| compound | symmetry | functional | mean Bader charge (Ag) [e] | mean Bader charge (In) [e] | mean Bader charge (Se) [e] |
|---|---|---|---|---|---|
| AgIn₃Se₅ | P1 | r²SCAN+rVV10 | 0.29 | 1.12 | -0.73 |